Calculations on the point defect Sn_In (site 2 of 6) in In6NP3As2 [Pm, #6] (1 in 12) with r²SCAN+rVV10 yield a calculated electronic gap between occupied and empty levels of 0.000 eV.